DFT results

Compound; Space group; System; Method; Remark; Result
tetragonal CoPt3 (100) surface; I4/mmm, no. 139; 7.6-Å-thick slab; WC; -; net moment 0.73 μB/atom
orthorhombic ScAgTe2O8 (010) surface; Cmmm, no. 65; 10.7-Å-thick slab; HLE16; -; electron affinity 7.55 eV
trigonal Sr2MgS3 (10-10) surface; P-3m1, no. 164; 14.0-Å-thick slab; r²SCAN+D3(BJ); -; electron affinity 2.46 eV
Cu2ZnSnS4; Pmn21; Te substituting for S (site 1 of 3), 1 in 16; HISS; -; theoretical gap between filled and empty levels 1.502 eV
orthorhombic CaMgZn2Se4; Amm2, no. 38; -; DFT-PBEsol; -; volume 27.4 Å³/atom
tetragonal Ti3Ir4In; P4/mmm, no. 123; mercury replacing indium (HgIn), on 1 of 4 sublattice sites; PBEsol+DMFT; -; "largest lasting moment of a d shell in the paramagnet 0.097 μB; largest instantaneous moment of a d shell 1.563 μB"
tetragonal Ni2Cu (001) surface; I41/amd, no. 141; 20.9-Å-thick slab; HISS; -; theoretical band gap 0.00 eV
rhombohedral Ir2CoZn (11-20) surface; R3m, no. 160; 6.7-Å-thick slab; DFT-HSE06; -; theoretical band gap 0.00 eV
tetragonal Fe3CoPt4 (110) surface; P4/mmm, no. 123; 3.8-Å-thick slab; DFT-HSE06; doubtful: the cells may be in different spin or electronic states, so their differences needn't come from the stated change; "density of states within about 0.2 eV of the Fermi level 0.295 states/eV per atom; spin polarisation near the Fermi level -30.77 %; largest spin moment on one atom 3.657 μB"
orthorhombic In2Ga5As2Sb5; Imm2, no. 44; neutral arsenic-on-antimony antisite (AsSb) (next to 4 Ga), 28-atom cell, μi = μi(pure element); MACE-MPA-0 (machine-learned potential); -; defect formation energy -0.12 eV
Ti2AlC MAX phase; -; platinum replacing aluminum (PtAl), on 1 of 8 sublattice sites; DFT-r2SCAN; -; density of states within about 0.4 eV of the Fermi level 0.475 states/eV per atom
LaTiGe3; P63/mmc; -; DFT-PBEsol; -; density of states within about 0.4 eV of the Fermi level 0.321 states/eV per atom
hexagonal PdNi5 (11-20) surface; P-6m2, no. 187; 6.3-Å-thick slab; DFT-r2SCAN; -; net moment 0.74 μB/atom
orthorhombic gadolinium orthochromite (001) surface; -; 10.5-Å-thick slab; DFT-r2SCAN; not the ground state; surface energy 1.73 J/m2
monoclinic Li2TaO3; C2/m, no. 12; -; SevenNet-0 (machine-learned potential); without LO-TO splitting; top optical phonon 680 cm-1
CsLaPbF6; P3; neutral H interstitial, 27-atom cell, from the pure elements; PET-OMat-S (machine-learned potential); -; defect formation energy 1.64 eV
tetragonal ordered Hf0.5Ti1.5P (100) surface; I4mm, no. 107; 5.4-Å-thick slab; DFT-HSE06; -; theoretical band gap 0.00 eV
monoclinic Sr2In2Bi2As; C2/m, no. 12; neutral arsenic vacancy defect (VAs), 28-atom cell, μi = μi(pure element); DFT-r2SCAN; -; defect formation energy 2.00 eV
hexagonal FrScSe2; P63/mmc, no. 194; phosphorus replacing selenium (PSe), on 1 of 16 sublattice sites; DFT-r2SCAN; -; "lattice constant a 4.075 Å; lattice constant c 16.73 Å; mean distance from the doped site to its 3 nearest neighbours 2.677 Å; change in volume per atom -0.030 %"
trigonal hafnium(IV) telluride; P-3m1, no. 164; tantalum replacing hafnium (TaHf), 25% Ta doping, -2.4% biaxial strain in the (0001) plane; DFT (LDA); -; density of states within about 0.4 eV of the Fermi level 0.402 states/eV per atom
rhombohedral AuBi2As; R3m, no. 160; tin replacing bismuth (SnBi) (site 1 of 2), Sn doping level: 12.5%; OFR2; -; density of states within about 0.4 eV of the Fermi level 0.463 states/eV per atom
hexagonal Hf3GaC2; P63/mmc, no. 194; neutral nitrogen interstitial (N(i)), 36-atom cell, μi = μi(pure element); r²SCAN+SOC; doubtful: it includes the strain energy of another functional's geometry; defect formation energy -0.58 eV
monoclinic Hg2Mg3STe2Se2; Pm, no. 6; -; DFT-r2SCAN; -; volume 29.5 Å³/atom
Sr3Ga8; P-1; -; r²SCAN+SOC; -; density of states within about 0.4 eV of the Fermi level 0.350 states/eV per atom
monoclinic WAl4; Cm, no. 8; zirconium replacing tungsten (ZrW) (11-fold site), on 1 of 9 sublattice sites; DFT-r2SCAN; -; density of states within about 0.4 eV of the Fermi level 0.285 states/eV per atom
lithium niobate-type zinc metagermanate; -; sodium replacing zinc (NaZn), on 1 of 8 sublattice sites; r²SCAN+D3(BJ); -; substitution energy 1.62 eV
tetragonal CuSiP2; I-42d, no. 122; -; WC; -; density of states within about 0.4 eV of the Fermi level 0.483 states/eV per atom
trigonal TaSn4Se10; P-3m1, no. 164; bismuth replacing tin (BiSn) (site 2 of 2), on 1 of 12 sublattice sites; rVV10; -; density of states within about 0.4 eV of the Fermi level 0.339 states/eV per atom
tetragonal LaCoPdP2; P4/nmm, no. 129; -; DFT-r2SCAN; -; volume 16.3 Å³/atom
orthorhombic Ag5Al; Cmmm, no. 65; neutral silver vacancy defect (VAg) (site 2 of 3), supercell of 36 atoms; DFT-r2SCAN; -; density of states within about 0.4 eV of the Fermi level 0.290 states/eV per atom
SrAg3Ga2; C2/m; (100) surface, 14.8 Å film; DFT-HSE06; -; theoretical band gap 0.00 eV
rhombohedral PdPt2Sb2 (11-20) surface; R-3m, no. 166; 8.0-Å-thick slab; DFT-PBEsol; -; work function 4.76 eV